- PtNiS4 (P2/m), 2D slab, N = 2 layers: rMS-RPBEl E_vac − E_VBM 5.56 eV
- BiAs3 (R-3m), (0001) slab, film thickness 3.7 Å: v2-sregTM E_vac − E_VBM 5.32 eV
- CaAl2Te4 (I422), (100) surface, 8.0 Å film: DFT (PBEsol) E_vac − E_VBM 5.70 eV
- gadolinium orthovanadate (GdVO4), (100)-cut slab, thickness of about 7 Å, with substitution of the outermost O by Se: HISS E_vac − E_VBM 6.34 eV
- InSeF (C2/m), sheet, 1 layer: DFT-LDA E_vac − E_VBM 6.24 eV
- PbSnSe2 (P4/nmm), (100) slab, film thickness 8.7 Å: DFT (PBEsol) E_vac − E_VBM 4.41 eV
- NaBaAgSnSe4 (I-4), (100) slab, film thickness 14.8 Å: N12-SX E_vac − E_VBM 5.82 eV
- Ca2AuO2Br (R-3m), (11-20) slab, film thickness 5.7 Å: HISS+SOC E_vac − E_VBM 5.35 eV
- Sb4STe5, neutral Te vacancy (VTe) (site 5 of 5) in a sheet, 20-site supercell: HISS (remark: doubtful) E_vac − E_VBM 4.94 eV
- CsNaTe (P4/nmm), (100) surface, 10.5 Å film: MVS E_vac − E_VBM 3.89 eV
- La2STe2 (Cmc21), (110) surface, 8.7 Å film: rev-vdW-DF2 E_vac − E_VBM 4.98 eV
- BaAgSF (P4/nmm), (100) slab, film thickness 12.6 Å: AM05 E_vac − E_VBM 3.81 eV